DFT results

formula & symmetry & system & method & remark & highest-frequency Γ mode without LO–TO splitting [cm-1] \\
\hline
Al$_{3}$Au$_{2}$ & P$\bar{3}$m1 & - & PBEsol & without LO-TO splitting & 271 \\
GaYO$_{2}$Se & P4mm & - & SevenNet-0 (machine-learned potential) & without LO-TO splitting & 488 \\
VMoHfN$_{3}$ & Imm2 & - & PET-OMat-S (machine-learned potential) & without LO-TO splitting & 632 \\
InAu$_{3}$Sc$_{4}$ & R$\bar{3}$m & biaxially strained by +2% in the (10$\bar{1}$0) plane, cell otherwise fixed & r2SCAN & without LO-TO splitting & 210 \\
AgCuIn$_2$Te$_4$ (silver copper indium telluride) & I$\bar{4}$2m, tetragonal & (001) biaxial strain, ε = -2% & PBEsol & without LO-TO splitting & 183 \\
CsKAg2ZrS4 & P2 & +2.4% biaxial strain in the (010) plane & r2SCAN & without LO-TO splitting & 368 \\
In$_{2}$Cu$_{2}$Co & P3m1 & under 16 GPa & HSE06 & without LO-TO splitting & 262 \\
Ta$_{4}$Ti & R$\bar{3}$m & - & PET-OMat-S (machine-learned potential) & without LO-TO splitting & 171 \\